Calculated properties

Compound; Space group; Theory; Formation energy [eV atom⁻¹]
Nb4Al3; P6/mmm; LDA; -0.27
V2Si; I4/mcm; PBEsol; -0.48